Simulation summary

1. ordered Mo0.375W0.625 in I-4m2, No. 119: GGA-PBEsol lowest optical phonon at the zone centre (negative if imaginary) 130.4 cm⁻¹, resistivity from phonons at 300 K (in the basal plane) 5.733 μΩ cm, resistivity from phonons at 300 K (along c) 5.826 μΩ cm, electron-phonon coupling constant λ 0.323, electrons' mean free path at 300 K 14.59 nm
2. Pt4Ru in R-3m, No. 166: r²SCAN lowest optical phonon at the zone centre (negative if imaginary) 44.11 cm⁻¹
3. Cd5S3Se2 in I-4m2, +1% uniaxial strain along [001]: Stillinger-Weber (force field) lowest optical phonon at the zone centre (negative if imaginary) 61.69 cm⁻¹
4. AgAsCa in I4/mmm, No. 139, in the CaLiAs lattice: GGA-PBEsol lowest optical phonon at the zone centre (negative if imaginary) 77.45 cm⁻¹